Simulation summary

GAM predicts that a neutral vacancy on the Sr sublattice in Sr3Ga3Ge2TaO14 [P321] (46-atom host supercell) has a total spin moment per cell of 2.001 μ_B and a maximum local spin moment of 0.399 μ_B.

r2SCAN+D3(BJ)-ATM predicts that Zr substituting for Cu in CuInTe2 [I-42d] (1 in 8) (remark: doubtful: the moment doesn't fit the electron count, so bands are partly filled on this k-mesh) has a total spin moment per cell of 1.501 μ_B and a maximum local spin moment of 0.800 μ_B.

DFT (r2SCAN) gives a Sc-for-Ta substitution in monoclinic LaTaO4 (1-in-4 replacement) a total spin moment per cell of 2 μ_B and a maximum local spin moment of 0.676 μ_B.

rev-vdW-DF2 gives a neutral vacancy on the S sublattice (site 1 of 7) in HfZr3S7Se [P3m1] (36-atom host supercell) (remark: doubtful: the moment doesn't fit the electron count, so bands are partly filled on this k-mesh) a total spin moment per cell of 1.493 μ_B and a maximum local spin moment of 0.276 μ_B.

LAK predicts that a Sb-for-Se substitution in MgZnSeTe [R3m] (1-in-7 replacement) has a total spin moment per cell of 1 μ_B and a maximum local spin moment of 0.237 μ_B.

TASK gives a B-for-C substitution in HgCoC4N4Se4 [I-4] (25% B-doped) a total spin moment per cell of 4.002 μ_B and a maximum local spin moment of 2.886 μ_B.

DFT (PBEsol) predicts that a neutral O interstitial in Mg2AgF5 [Cmcm] (48-atom cell) has a total spin moment per cell of 1.998 μ_B and a maximum local spin moment of 0.940 μ_B.

BEEF-vdW predicts that Co substituting for Mn in Rb2MnSe2 [Ibam] (1 in 6) (remark: not the ground state) has a total spin moment per cell of 28 μ_B and a maximum local spin moment of 4.267 μ_B.

DFT (r2SCAN) gives a neutral P antisite on the Ga site in In3GaP3Sb [Amm2] (32-atom host supercell) (remark: doubtful) a total spin moment per cell of 0.111 μ_B and a maximum local spin moment of 0.022 μ_B.

MS-B86bl gives a Fe-for-vanadium substitution in LiVSe2 [R3m] (1-in-7 replacement) a total spin moment per cell of 15 μ_B and a maximum local spin moment of 3.383 μ_B.

r2SCAN+D3(BJ) gives Ru substituting for Ta (site 4 of 4) in BaTa6O16 [Amm2] (8.33% Ru) a total spin moment per cell of 3 μ_B and a maximum local spin moment of 1.635 μ_B.

r2SCAN+rVV10 predicts that P substituting for Ta in Mn2Ta2O7 [C2/m] (1 in 6) (remark: not the ground state) has a total spin moment per cell of 30 μ_B and a maximum local spin moment of 4.373 μ_B.

r2SCAN+rVV10 predicts that an I-for-Se substitution in chalcopyrite CuBSe2 (1-in-16 replacement) has a total spin moment per cell of 1 μ_B and a maximum local spin moment of 0.234 μ_B.

DFT (PBEsol) predicts that a Ge-for-Al substitution (next to 3 P and 1 Sb) in Ga2Al2P3Sb [P3m1] (12.5% Ge-doped) (remark: doubtful) has a total spin moment per cell of 0.238 μ_B and a maximum local spin moment of 0.035 μ_B.

mBJ gives a Bi-for-Te substitution (next to 3 Cd and 1 Mg) in Mg2Cd2STe3 [P1] (1-in-12 replacement) a total spin moment per cell of 1 μ_B and a maximum local spin moment of 0.317 μ_B.

DFT (r2SCAN) gives a Se-for-In substitution in wolframite-type InNbO4 (1-in-4 replacement) a total spin moment per cell of 1 μ_B.

DFT (PBEsol) predicts that Sc substituting for Cu in CuBC4N4 [P-43m] (1 in 4) has a total spin moment per cell of 2 μ_B and a maximum local spin moment of 0.503 μ_B.

r2SCAN+rVV10 predicts that an Al-for-Ge substitution in NiIn2GeO6 [R3] (1-in-4 replacement) has a total spin moment per cell of 7 μ_B and a maximum local spin moment of 1.673 μ_B.

hybrid DFT (HSE06) gives a neutral vacancy on the F sublattice (site 3 of 3) in CsSc2F7 [Cmmm] (30-atom host supercell) a total spin moment per cell of 1 μ_B.

r2SCAN+rVV10 predicts that Cr substituting for W in triclinic CuWO4 [P-1] (1 in 4) (remark: not the ground state) has a total spin moment per cell of 4 μ_B and a maximum local spin moment of 0.719 μ_B.

optPBE-vdW predicts that a C-for-N substitution (site 2 of 8) in ordered In0.5Al0.5N [Pm] (6.25% C-doped) (remark: doubtful: the k-mesh, or the interpolation on it, may be too coarse) has a total spin moment per cell of 0.498 μ_B and a maximum local spin moment of 0.137 μ_B.

GAM predicts that a neutral Ca vacancy in CaMn2NAs [Cmcm] (30-atom cell) (remark: doubtful) has a total spin moment per cell of 0.306 μ_B and a maximum local spin moment of 3.650 μ_B.

BEEF-vdW gives a Pb-for-Ir substitution in Sr4IrO6 [R-3c] (1-in-4 replacement) a total spin moment per cell of 3 μ_B and a maximum local spin moment of 0.723 μ_B.

DFT (r2SCAN) gives a neutral Mo antisite on the Te site (site 1 of 3) in Mo4SSe4Te3 [Cm] (24-atom host supercell) a total spin moment per cell of 2 μ_B and a maximum local spin moment of 1.563 μ_B.